formula, space group, case, theory, result
tetragonal ZnGa2SiAs4, I-42m, "(101) face, outermost layer half a layer of Zn, subsurface As", DFT-r2SCAN, mean E_surf 0.94 J m⁻²; position of filled surface states above the valence band edge 0.49 eV; directionally averaged mean tensile surface stress f 0.2 N/m
cubic SrPt4Ag, F-43m, "(110) face, outermost layer 2 Pt, subsurface SrPt2Ag and, on the other side, outermost layer SrPt2Ag, subsurface 2 Pt", DFT-r2SCAN, mean E_surf 1.44 J m⁻²; directionally averaged mean tensile surface stress f 1.6 N/m
tetragonal Ba2MnPd3Sb4, P-4m2, "(001) face, outermost layer Ba, subsurface Sb and, on the other side, outermost layer Pd, subsurface 2 Sb", r2SCAN+rVV10, mean E_surf 1.03 J m⁻²; directionally averaged mean tensile surface stress f 0.3 N/m
orthorhombic Ca2NiRhSn4, Amm2, "(001) face, outermost layer Ca, subsurface 2 Sn and Ni and, on the other side, outermost layer Ca, subsurface 2 Sn and Rh", DFT-r2SCAN, mean E_surf 0.67 J m⁻²; directionally averaged mean tensile surface stress f 0.5 N/m
tetragonal LaIr2SnP, P4/nmm, "(001) face, outermost layer La, subsurface Ir and, on the other side, outermost layer Sn, subsurface 2 Ir", DFT-r2SCAN, mean E_surf 1.37 J m⁻²; directionally averaged mean tensile surface stress f 0.8 N/m
cubic CoPt7, Fm-3m, "(111) face, outermost layer CoPt3, subsurface 4 Pt and, on the other side, outermost layer 4 Pt, subsurface CoPt3", DFT-r2SCAN, mean E_surf 1.70 J m⁻²; directionally averaged mean tensile surface stress f 4.6 N/m
Ni3Pt5, P4/mmm, "(001) surface, ending in Pt over Ni, Pt and Ni and, on the other side, ending in Pt over Ni, Pt, Pt, Ni, Pt and Ni", DFT-r2SCAN, mean E_surf 1.79 J m⁻²; directionally averaged mean tensile surface stress f 3.3 N/m
Mg5Rh4Au, P4/mmm, "(100) surface, ending in 5 Mg over Rh4Au and, on the other side, ending in Rh4Au over 5 Mg", DFT-r2SCAN, mean E_surf 1.78 J m⁻²; directionally averaged mean tensile surface stress f 0.8 N/m
monoclinic SrLaO2(O2), Cm, "(100) face, outermost layer O, subsurface O, O and La and, on the other side, outermost layer O, subsurface Sr", DFT-r2SCAN, mean E_surf 0.77 J m⁻²; directionally averaged mean tensile surface stress f 0.1 N/m
La8SnBi5, I-4, "(110) surface, ending in Bi over La and, on the other side, ending in La over Bi", r2SCAN+rVV10, mean E_surf 0.95 J m⁻²; directionally averaged mean tensile surface stress f 0.4 N/m
monoclinic Ag2Al2SeS3, C2, "(110) face, outermost layer Ag, subsurface S and Ag and, on the other side, outermost layer S, subsurface Al", DFT-r2SCAN, mean E_surf 0.53 J m⁻²; position of filled surface states above the valence band edge 0.30 eV; directionally averaged mean tensile surface stress f -0.2 N/m
cubic In3GaO6, Ia-3, "(332) face, outermost layer O (out of In2O2), subsurface half a layer of In2O2, In4O6 (out of In4O8) and O and, on the other side, outermost layer 2 O (out of In4O8), subsurface O, half a layer of In2O2, 2 Ga, In2O (out of In2O2) and O", DFT-r2SCAN, mean E_surf 1.10 J m⁻²; position of filled surface states above the valence band edge 0.51 eV; directionally averaged mean tensile surface stress f 1.7 N/m
orthorhombic Y2PdSi3, Fmmm, "(001) face, outermost layer 2 Y, subsurface PdSi and, on the other side, outermost layer PdSi, subsurface 2 Si", DFT-r2SCAN, mean E_surf 1.84 J m⁻²; directionally averaged mean tensile surface stress f 1.0 N/m
orthorhombic Co3Ga2Ge, Cmmm, "(110) face, outermost layer Ga, subsurface Co and Ge and, on the other side, outermost layer Co, subsurface Ga, Co and Ge", DFT-r2SCAN, mean E_surf 1.75 J m⁻²; directionally averaged mean tensile surface stress f 1.9 N/m
trirutile CuTa2O6, -, "(100) face, outermost layer 2 O, subsurface O and, on the other side, outermost layer 3 O, subsurface CuTa2", DFT-r2SCAN, mean E_surf 1.04 J m⁻²; directionally averaged mean tensile surface stress f 0.3 N/m
tetragonal Ce3Ni2B2N3, I4/mmm, "(001) face, outermost layer N, subsurface Ce and, on the other side, outermost layer CeN, subsurface N", DFT-r2SCAN, mean E_surf 0.97 J m⁻²; directionally averaged mean tensile surface stress f 1.8 N/m
tetragonal BaAl4, I4/mmm, "(101) face, outermost layer Al, subsurface Al and Al and, on the other side, outermost layer Ba, subsurface Al", DFT-r2SCAN, mean E_surf 0.95 J m⁻²; directionally averaged mean tensile surface stress f 1.0 N/m
brownmillerite-type Sr2In2O5, -, "(110) face, outermost layer half a layer of In, subsurface O", DFT-r2SCAN, mean E_surf 1.21 J m⁻²; depth of empty surface states below the conduction band minimum 0.34 eV; directionally averaged mean tensile surface stress f 0.0 N/m
Sr3RuO6, R-3, "(10-11) surface, ending in SrO over O and, on the other side, ending in O over Sr", DFT-r2SCAN, mean E_surf 0.80 J m⁻²; directionally averaged mean tensile surface stress f -0.3 N/m
orthorhombic Sm3Tl5, Cmcm, "(001) face, outermost layer SmTl3, subsurface Tl and, on the other side, outermost layer Tl, subsurface 2 Sm", DFT-r2SCAN, mean E_surf 0.87 J m⁻²; directionally averaged mean tensile surface stress f 1.3 N/m
Ti3NiAl2O, Fd-3m, "(110) surface, ending in Al over 2 Ti and, on the other side, ending in Ti2NiAl2O over Al", DFT-r2SCAN, mean E_surf 2.18 J m⁻²; directionally averaged mean tensile surface stress f 1.9 N/m
tetragonal Hg3CdS4, I-42m, "(110) face, outermost layer Hg2S2, subsurface HgCdS2 and, on the other side, outermost layer HgCdS2, subsurface Hg2S2", r2SCAN+rVV10, mean E_surf 0.42 J m⁻²; directionally averaged mean tensile surface stress f 0.2 N/m
cubic Cd3BeSe4, P-43m, "(210) face, outermost layer Se, subsurface 2 Cd and, on the other side, outermost layer Se, subsurface CdBe", r2SCAN+rVV10, mean E_surf 0.72 J m⁻²; position of filled surface states above the valence band edge 0.98 eV; directionally averaged mean tensile surface stress f 0.2 N/m
CuGaTeSe, I212121, "(101) surface, ending in Te over Ga and, on the other side, ending in Cu over Se", r2SCAN+rVV10, mean E_surf 0.56 J m⁻²; directionally averaged mean tensile surface stress f 0.1 N/m